Simulation summary

Compound	Symmetry	System	expt.	Functional	Remark	Result
Sn₂GeSi	R3m	Ga(Sn) center (next to 1 Ge and 3 Si), 1 in 14	-	PBEsol	doubtful	substitution energy E_sub 0.03 eV
GaBP₂	P3m1	(112̄0) surface, 8.8 Å film	-	HSE06@PBE	-	computed lowest direct band-gap energy E_dir 1.742 eV
In₃P₂Sb	Imm2	(010) surface, 6.5 Å film	-	PBEsol	-	workfunction 4.63 eV
Hf₂TaNbSe₈	-	ultrathin sheet	-	PBEsol	doubtful: it includes the strain energy of another functional's geometry	mixing energy relative to isostructural HfTaSe₄ and HfNbSe₄ sheets -1.051 meV atom⁻¹
Li₄TaNb₃O₁₂	R3	-	-	MACE-MPA-0+D3(BJ) (machine-learned potential)	-	formation energy -2.74 eV per atom
Cd₂ZnSeTe₂	Imm2	(010) surface, 6.5 Å film	-	PBEsol	-	E_vac − E_CBM 3.94 eV
α-LiGaO₂	R3̄m	(112̄0) surface, 8.7 Å film	bulk LiGaO2 (orthorhombic, Pna21): band gap 5.6 eV	WC	-	computed lowest direct band-gap energy E_dir 2.678 eV
Mg₂ZnSi₃N₆	Cm	-	-	HSE06@PBE	-	computed bandgap 2.75 eV
CdSnSb₂	R3m	(112̄0) surface, 9.4 Å film	-	PET-OMat-S (machine-learned potential)	-	specific surface energy 0.31 J m-2
Lu₄Al₃GaO₁₂	R3	-	-	MS2	-	electron effective mass 0.39 m_0
SrBiS₂F	P4/nmm	ultrathin sheet, 1 layer	-	vdW-DF	-	E_vac − E_CBM 4.33 eV
V₃B₄	Immm	(100) surface, 4.4 Å film	-	r2SCAN	doubtful: it includes the strain energy of another functional's geometry	specific surface energy 3.89 J m-2
HfTiO₄	Pmn2₁	Sc(Ti) center, 1 in 4	-	PBE	-	total magnetic moment per cell 0.998 μB; highest spin moment of any atom 0.117 μB
LaIrSi₃	I4mm	As(Si) center (5-fold site), 1 in 15	-	vdW-DF-cx	-	DOS near E_F (about ±0.4 eV) 0.322 states/eV per atom
TaNbN	P31m	C substituting for N (site 2 of 2), 1 in 9	-	PBE	-	DOS near E_F (about ±0.4 eV) 0.379 states/eV per atom
CoNiSi₄	P4/mmm	-	-	PBE	-	volume 13.0 Å³ per atom
PtNi2	Immm	(001) surface, 7.7 Å film	-	PBE	-	computed bandgap 0.00 eV
PbSnO2	R3m	(11-20) surface, 3.8 Å film	-	HSE06@PBE	-	E_vac − E_CBM 2.25 eV
Y2Al3As2	C2/m	(001) surface, 21.0 Å film	-	LDA	-	workfunction 3.88 eV
InGa₄Al₃SbAs₇	Pm	-	-	PBE	doubtful: it includes the strain energy of another functional's geometry	excess enthalpy over a mechanical mixture of Pm InGa₄Al₃As₈ and Pm InGa₄Al₃Sb₈ 19.68 meV atom⁻¹
GaAl₄P₅	I4̄	(100) surface, 13.1 Å film	-	PBEsol	-	E_vac − E_CBM 4.67 eV
Ba₂ZrTaO₆	Fm3̄m	-	-	MACE-MPA-0 (machine-learned potential)	-	volume 14.8 Å³ per atom
Li₄Ga₂AlInO₈	C2	-	-	PBE	-	formation energy -2.09 eV per atom
bcc Fe	Im3̄m	(111) surface, 4.0 Å film	work function 4.81 eV (bcc, single crystal, (111) face, photoemission)	optB88-vdW	-	workfunction 3.78 eV